DFT results

Crystal; Symmetry; Case; Method; Remark; Result
BaCuAlSi2; I-4m2; -; GGA-PBEsol; -; mean density of states in a window of roughly ±0.4 eV centred on EF 0.260 states/eV per atom
K2AuP; Cmcm; Pb substituting for Au, 1 in 8; r²SCAN; -; "unit-cell edge length a 9.905 Å; cell parameter along the b axis 7.578 Å; lattice parameter c 6.059 Å; mean distance between the dopant and its 2 nearest neighbours 2.749 Å; ΔV/V (per-atom volumes) 1.324 %"
Au₃SbBi₂; Cmcm; (100) facet, 20.4 Å thick film; r²SCAN; -; mean density of states in a window of roughly ±0.2 eV centred on EF 0.445 states/eV per atom
SrY₂Ni₄Ga₂; C2/m; point defect V_Ni⁰ (9-fold site), relative to the pure elements, supercell of 27 atoms; SevenNet-0 (machine-learned potential); -; energy of formation 1.06 eV
Zn₃SSe₂; Cm; point defect Te_Se (site 1 of 4), sublattice concentration 1/12; HSE; -; "computed maximum bandgap in the neighbourhood of the Fermi energy 2.360 eV; computed electronic gap between occupied and empty levels 2.360 eV"
V7W6; R-3m; -; r²SCAN; -; mean density of states in a window of roughly ±0.4 eV centred on EF 0.785 states/eV per atom
RhCo3; P4/mmm; (110) surface, 5.4 Å film; r²SCAN; doubtful: it includes the strain energy of another functional's geometry; surface energy 2.31 J/m2
IrI3; C2/m; -; rVV10; -; hole effective mass mh* harmonically averaged over directions 1.349 m_0
HfZr3Cl8; Cm; -; rVV10; -; "highest phonon frequency at q = 0 for the cell used in the calculation 323.9 cm^-1; mixing enthalpy with respect to Fmm2 ZrCl₂ and Fmm2 HfCl₂ -0.071 meV/atom"
BaZrNb₂O₈; P3̄m1; -; HLE16; -; computed bandgap 4.00 eV
ScV₂AlO₆; R3; point defect Sc_Al⁰, 40 atoms per supercell; GGA-PBEsol; -; "mean density of states in a window of roughly ±0.4 eV centred on EF 0.456 states/eV per atom; spin polarization ratio near the Fermi energy 96.13 %; M_tot per cell 16 Bohr magnetons; highest spin moment of any atom 1.553 Bohr magnetons"
Cu₆BiAsTe₈; Amm2; -; PET-OMAD-S (machine-learned potential); -; cell volume per atom 27.1 Å³ per atom
YAgSnTe₃; P2₁/m; -; PET-OMAD-S (machine-learned potential); -; lowest Γ-point phonon frequency excluding acoustic modes (imaginary reported as negative) 12.26 cm^-1
ZrCuGe; Pnma; point defect Ti_Zr, sublattice concentration 1/8; GGA-PBEsol; -; mean density of states in a window of roughly ±0.4 eV centred on EF 0.459 states/eV per atom
PdNi₅Se₈; F4̄3m; -; MACE-MPA-0 (machine-learned potential); -; formation enthalpy -0.32 eV per atom
Ba₃Sr₃AgZn₂; P31m; point defect V_Sr⁰, relative to the pure elements, supercell of 27 atoms; GGA-PBEsol; -; energy of formation 0.68 eV